Simulation summary

Task: estimate the r²SCAN+rVV10 result for MgCdAs8(1-11) (space group P-1).
Answer: specific surface energy 0.69 J m-2